| Formula | Space group | Functional | Remark | Result |
|---|---|---|---|---|
| AlAs3Ga2 | No. 44 | PBEsol | - | calculated bandgap 0.60 eV |
| ordered Ta0.5Nb0.5P | No. 156 | SCAN | doubtful | N(E) within ~0.2 eV of E_F 0.414 states/eV per atom |